Calculations on ordered CoS0.5Se0.5 (I-42d) with vdW-DF2 (remark: without LO-TO splitting) yield an ω_max(Γ) of 351 cm⁻¹.

With PET-MAD-S 1.6 (machine-learned potential), we obtain for Ag2CuAlS4 (I-4) (remark: without LO-TO splitting) an ω_max(Γ) of 427 cm⁻¹.

Calculations on LaRhP (P63/mmc) with DFT-PBEsol (remark: without LO-TO splitting) yield an ω_max(Γ) of 332 cm⁻¹.

Calculations on LaAlS3 (R-3c) with DFT-PBEsol (remark: without LO-TO splitting) yield an ω_max(Γ) of 384 cm⁻¹.